* SiCl₂ adsorbed on (112)-oriented, Si-terminated tetragonal WSi₂ after prior adsorption of 4.8 N atoms/nm², cell cross-section 1.24 nm^2: rev-vdW-DF2 (remark: the surface itself rearranges; the layer has a lower arrangement that the search missed) shortest bond from adsorbate Si to surface Si 2.37 angstrom, d_min(Si–W), adsorbate Si to surface W 2.54 angstrom, longest chlorine-silicon bond length in the adsorbate 2.13 angstrom
* Ru(Me-amd)2(CO)2 adsorbed on Ru(10-15) precovered with 11.8 H per nm², 1.69 nm² cell, Me-amd: N,N'-dimethylacetamidinate: rev-vdW-DF2 (remark: an adsorbed state may be short-lived) shortest bond from adsorbate Ru to surface Ru 2.93 angstrom, d_min(N–Ru), adsorbate N to surface Ru 2.04 angstrom, d_min(C–Ru), adsorbate C to surface Ru 2.07 angstrom, d_min(O–Ru), adsorbate O to surface Ru 2.15 angstrom, longest ruthenium-nitrogen bond length in the adsorbate 2.36 angstrom, longest carbon-nitrogen bond length in the adsorbate 1.47 angstrom
* amorphous In-Ga oxide (In:Ga = 1:2), O atom (bonded to 3 Ga; 3.02 Å from the defect) at interstitial H (charge -1; as H on metal; nearest metals Ga at 1.7 Å, In at 1.9 Å, In at 2.4 Å, Ga at 2.9 Å and Ga at 3.4 Å): LAK on r²SCAN geometries (remark: such values missed their lab check; a learned potential made the glass; usually not the lowest form at this charge) ¹⁷O NMR quadrupolar coupling parameter C_Q 5.59 MHz
* clean AlAs(001)-c(4×4)β, reaction SiH4(g) → SiH3* + H* (dissociative adsorption) at the two atoms of one dimer (bare As and bare As), middle dimer of its block, 1.28 nm² cell: r²SCAN+rVV10 (remark: other bonds change too) Si–As interatomic distance for the new bond in the product structure 2.37 angstrom, H–As interatomic distance for the new bond in the product structure 1.57 angstrom
* otherwise unpassivated InAs(110) surface, reaction C2H5* + H* → C2H6(g) (recombinative desorption) at two top atoms that face each other across a trough (In-C2H5 and As-H), periodic surface cell, 1.57 nm²: r²SCAN+rVV10 R(C-H) in the transition-state geometry, new bond 1.60 angstrom, R(In-C) in the transition-state geometry, bond broken 2.40 angstrom, R(As-H) in the transition-state geometry, bond broken 1.73 angstrom, lower bound on the size of the imaginary frequency along the reaction coordinate at the TS 1092 1/cm
* single H atom on suspended graphene containing a Stone–Wales defect: transition-state theory on RPBE-D3(0) on r²SCAN+rVV10 geometries (remark: not checked against measurements; bonds of the sheet break open; the atom probably desorbs more easily than it passes; rough, by a factor of ten or more; no tunnelling) log10 of the hopping rate in 1/s over the barrier through the sheet, from the landing position at 25 °C -39.8, log10 of the hopping rate in 1/s over the barrier through the sheet, from the landing position at 400 °C -10.2
* amorphous SiO₂ surface with OSiMe3 and OH densities of 2.1 and 2.1 nm⁻², respectively, O atom (in C5H8O2; bonded to H and C; donating an H bond to O) of reacted acetylacetone (enol) (turned into C6H11O2 (with CH3 from the slab, on Si)), surface coverage 0.69 nm⁻²: PBEsol ΔSCF on r²SCAN+rVV10 geometries (remark: not checked against measurements; one small patch, and a learned potential made the glass; the surface is metastable, as it has a lower form; other products may be lower) O 1s XPS binding-energy shift w.r.t. O bonded to H and C in gas-phase 2,4-pentanedione (Hacac) -1.02 eV
* ZnSe (F-43m) with Br replacing 3.12% of the Se atoms (6.9×10²⁰ cm⁻³), non-SOC calculation, ordered array of neutral impurities, host at its undoped r2SCAN lattice constants: r2SCAN meta-GGA (remark: the same calculation in HSE06 missed its lab check; the sampled k-points may miss some valleys) blue shift of the absorption edge of the undoped host at the same electron concentration in jellium 1.274 eV, Drude effective mass of the pure host with as many conduction electrons on a homogeneous positive background 0.390 m_0, unscreened plasma frequency of the undoped host with the same number of electrons in a jellium background 1.56 eV
* F-modified Si(100) (13.5 F nm⁻² added to the bare p(2×2) buckled-dimer reconstruction), one impact of a neutral 25 eV Cl atom, normal incidence (θ = 0°), target point 0.1 Å from the highest Si atom, passing 1.30 Å from F 0.8 Å above the top and 1.50 Å from F 0.6 Å above the top, slab held at 0 K, depth below the uppermost host atom (negative values above it): r²SCAN molecular dynamics (remark: one trajectory, not a mean) nearest-neighbor distance of the projectile at t = 0.8 fs 3.27 angstrom, nearest-neighbor distance of the projectile at t = 6.1 fs 2.71 angstrom, nearest-neighbor distance of the projectile at t = 11.5 fs 2.19 angstrom, nearest-neighbor distance of the projectile at t = 17 fs 1.80 angstrom, nearest-neighbor distance of the projectile at t = 23.2 fs 1.50 angstrom, nearest-neighbor distance of the projectile at t = 27.9 fs 1.71 angstrom
* rock salt Zn0.67Mg0.33O with Se on 2.08% of the anion sites, fully relaxed, single Zn₃₂Mg₁₆O₄₇Se SQS: r²SCAN+rVV10 (remark: not checked against measurements) unit-cell edge length a 4.264 angstrom
* single-layer WS₂ nanosheet, one impact of a neutral 25 eV Ar atom, at normal incidence, aiming point 0.1 Å from the highest-lying atom (S), impact line 0.10 Å from top S and 1.73 Å from W 1.6 Å deeper than the top, slab temperature 0 K: r²SCAN+rVV10 on r²SCAN geometries (remark: not checked against measurements; one trajectory, not a mean) reaction energy for initial slab + free projectile → relaxed slab + outgoing species at rest 7.28 eV
* the reaction BH2OC(CH3)(CHC(CH3)(O))* → acac* + BH2* on Mo(111), acac: acetylacetonate: RPBE//rev-vdW-DF2 (remark: a lower, chelated state may have been missed) Ea from the adsorbed reactant 0.21 eV
* O vacancy in the vicinity of the a-HfO₂/a-La₂O₃ interface, a-HfO₂ side, 2.2 Å from interface 2, site with 4 Hf nearest neighbors: HSE06 hybrid DFT (remark: one site in one model; a metastable level; the glass itself may hold the carrier; this method missed its lab check) thermodynamic charge-state transition energy (0/-1) measured from the valence band top of amorphous La₂O₃ 4.08 eV, conduction band minimum of amorphous La₂O₃ minus the (0/-1) charge transition level 0.64 eV, thermodynamic charge-state transition energy (0/-1) measured from the valence band top of amorphous HfO₂ 4.83 eV, conduction band minimum of amorphous HfO₂ minus the (0/-1) charge transition level 0.73 eV, thermodynamic charge-state transition energy (-1/-2) measured from the valence band top of amorphous La₂O₃ 4.08 eV, conduction band minimum of amorphous La₂O₃ minus the (-1/-2) charge transition level 0.65 eV
* monoclinic P21/c phase of Hf₀.₅Zr₀.₅O₂ with 1.56% uncompensated vacancies on the O sublattice, in-plane cell vectors of the polar phase's (001) plane scaled by 0% biaxial strain, own orientation of lowest energy, one special quasi-random Hf₁₆Zr₁₆O₆₃ cell: r²SCAN+rVV10 (remark: not checked against measurements) energy above the polar Pca2_1 film -28.9 meV per formula unit
* a-SiOₓ (x = 1.75, Si₄₀O₇₀ model), reaction Si-O + H2 → Si-H + H-O of one molecule with one Si-O bond, at the bond giving the lowest saddle point located: r²SCAN on r²SCAN+rVV10 geometries (remark: barely checked against measurements; the glass is a bond-switching model; probably about 0.2 eV too low, to judge by coupled cluster on molecules) ETS − E(lowest state of the molecule beside the bond) 1.92 eV
* substitutional Ti on the Ni site at the NiAl(110)/Ru(0001) coincidence interface, solute on the most open Ni site, 0.93 nm² per solute atom, 8:15 surface-cell match, 30° rotation, Ru strain -0.2% and -2.2%: r2SCAN meta-GGA (remark: not checked against measurements; an idealized interface, with no sites tried inside the Ru) E_seg relative to a substitutional site in bulk NiAl (negative if bound) -1.91 eV
* HfS₂:Nb (space group P-3m1) with Nb substituting 11.1% of Hf, [Nb_Hf] = 1.7×10²¹ cm⁻³, bulk layered host at its undoped r2SCAN+rVV10 lattice constants, regularly spaced neutral dopants, without spin-orbit effects: HSE06 on r²SCAN+rVV10 geometries (remark: not checked against measurements; its carriers are neither clearly free nor bound) calculated mean energy of the minority-spin Nb d level in the gap (above the valence band edge) 1.86 eV, calculated bottom of the minority-spin Nb d level in the gap (above the valence band edge) 1.81 eV, calculated top of the minority-spin Nb d level in the gap (above the valence band edge) 1.92 eV, filling of the minority-spin Nb d level in the gap 0.0 %, share on Nb of the minority-spin Nb d level in the gap 36 %
* amorphous indium-zinc oxide (2:1 In:Zn), In atom (bonded to 6 O; 3.72 Å from the defect) at interstitial H (charge -1; as H on metal; nearest metals Zn at 1.6 Å, Zn at 2.4 Å, In at 2.7 Å, In at 3.3 Å and In at 3.4 Å): LAK on r²SCAN geometries (remark: such values missed their lab check, which had only other elements; a learned potential made the glass; usually not the lowest form at this charge) quadrupole coupling constant C_Q of ¹¹⁵In -164 MHz
* atomic fluorine adsorbed on the silicon-terminated (011) surface of IrSi, b < a < c setting, F coverage 1.3 nm⁻², lowest-energy site: rev-vdW-DF2 vertical position of F above the clean surface's outermost atoms 1.79 angstrom, minimum F–Si interatomic distance 1.63 angstrom, net Bader charge of F -0.84 e
* interstitial O near the interface of Al2O3 on Ge(001), 0.5 Å into the Ge from interface 2, the lower (001) face of Ge against Al2O3, bonded to 3 Ge at charge 0, bonded to 1 Al + 2 Ge at charge -2: r2SCAN meta-GGA (remark: one site in one model; one charge is only metastable; includes a wider rearrangement of the stack; the defect moves or rebonds away from this site; not converged with the cell's size; its depth differs with its charge; the same calculation in HSE06 missed its lab check) (0/-2) charge transition level above the Ge VBM 0.50 eV, (-1/-2) charge transition level above the Ge VBM 0.45 eV
* Pca2₁ ZrO₂ with 12.5% Ce on the cation sites, (111) thin film, in-plane biaxial strain 0%, one Zr₂₈Ce₄O₆₄ quasirandom supercell, homogeneous ferroelectric switching along the Pbcm path in which O²⁻ penetrates the cation planes: DFT-LDA (remark: not checked against measurements) polarisation switching barrier 139.2 meV per formula unit, ΔE(reversed − initial), same dopant site occupancy -0.2 meV per formula unit, half the switched polarization along c 71.7 μC/cm2
* the first intermediate in the aqueous oxidation of the Si-Si bond of Si(AsH2)(SiH3)(OH)-SiH3 (a cluster model of silicon with arsenic) by H2O2, 3 further explicit waters, etchant at 1 mol/L, multistep oxidation; at this point: adduct: B3LYP-D4/C-PCM silicon–silicon separation along the bond to the leaving group 2.353 angstrom
* dissociation of adsorbed CHNHC into adsorbed CHNC and H on the Co/Si-terminated CoSi₂(110) surface: rev-vdW-DF2 (remark: not checked against measurements) ΔE_rxn (species adsorbed separately) 0.31 eV
* interstitial O near the a-Al₂O₃/a-In₃GaZn₂O₈ interface, 2.5 Å into the amorphous In3GaZn2O8 from interface 2, bonded to 1 Ga + 2 In + 1 Zn at charge +1, bonded to 3 In + 1 Zn at charge -2, Fermi level at the VBM of amorphous In3GaZn2O8, against O2 molecules: HSE06 hybrid DFT (remark: one site in one model; not converged with the cell's size; not checked against measurements) formation energy (q = -1) 3.63 eV